Computed values

1. SiHCl3 adsorbed on Co/Si-terminated CoSi(100) precovered with 4.3 PF3 per nm², 1.17 nm² cell: RPBE//rev-vdW-DF2 (remark: the same calculation in rev-vdW-DF2 missed its lab check on clean surfaces; an adsorbed state may be short-lived; a pose with a barely broken bond is lower; it may split as it lands; it binds differently on the clean surface) ΔΔE_ads vs. clean surface (positive = weaker binding) 0.37 eV
2. gaseous Te(OiPr)2, name: diisopropoxotellurium: binary-encounter-Bethe (BEB) theory on G0W0 levels//ωB97X-D3(BJ) (remark: not checked against measurements) electron energy E_max at peak ionization cross section 72 eV
3. TaN (#189), rhodium diffusion via vacancies, replacing tantalum, with a tantalum-site vacancy as its partner: r2SCAN (remark: not checked against measurements; activation energies built on it missed their lab check) diffusion barrier along [001] 3.46 eV, upper bound on the migration barrier within the (001) plane 4.32 eV, upper bound on the 3D migration barrier 4.55 eV, maximum saddle-point energy of the dopant-moving jumps, with the lowest dopant–vacancy pair as zero 0.95 eV
4. GeSe2 in the amorphous state, reaction Ge-Se + NH3 → Ge-NH2 + H-Se of one molecule with one Ge-Se bond, at one 2.4 Å bond picked for a low product, with the attacked Ge bonded to 4 Se, and the leaving Se to 1 Se and 1 Ge at an angle of 108° to the bond: r2SCAN on r2SCAN+rVV10 geometries (remark: the same calculation in r2SCAN+rVV10 missed its lab check on reaction energies; a learned potential made the glass) energy of the product minus that of the free molecule plus the empty glass 0.22 eV
5. MgO(111) after surface hydroxylation, with 13.1 OH/nm² in bridging positions, Cl atom (in Cl3Ti; bonded to Ti; accepting an H bond from O; Cl-Ti 2.29 Å; one of 2 alike) of the adsorbed product of the step O-H* + TiCl4 → O-TiCl3* + HCl, surface concentration Γ = 1.09 nm⁻²: r2SCAN ΔSCF on r2SCAN+rVV10 geometries (remark: its lab check passed, but had no case like this; the product may have lower forms) Cl 2p3/2 binding energy (referenced to the vacuum level of the adsorbate-free surface, calibrated to one measured line) 201.06 eV
6. HfO2, recoiling O atom, monoclinic baddeleyite structure, axes a < b < c, β = 99°, bonded to 4 Hf, 192-atom cell at 0 K, kicked along [1 0.58 -0.25], 31° from pointing at a bonded neighbour, on a line that passes 1.0 Å from the O atom 2.8 Å ahead, one trajectory after a recoil of 35.7 eV: r2SCAN molecular dynamics time to peak potential energy 43.6 fs, PKA displacement at the potential energy maximum 4.49 Å, minimum Hf–Hf distance reached in the cell 2.85 Å, d_min(Hf–O) reached in the cell 1.41 Å, minimum O–O distance reached in the cell 1.40 Å
7. elementary step RuF5* → RuF4* + F* on RuAl(100) (Al termination) with C2H5 pre-adsorbed at 4.7 per nm², in-plane cell area 1.07 nm²: RPBE//rev-vdW-DF2 (remark: the layer rearranges into a higher form than its reference, and a lower one may exist; it may split as it lands) activation energy from the adsorbed reactant 0.78 eV
8. tetragonal rutile SnO2, manganese dopant on a tin site, charge +1, spin 2, about C2v symmetry, nucleus: Sn with 6 O at 2.06 to 2.09 Å, 3.16 Å from the atom with the most spin, mean of 2 alike: DD-PBE0 on HSE06 geometries spin density integrated over the atom's Voronoi cell 0.006 electrons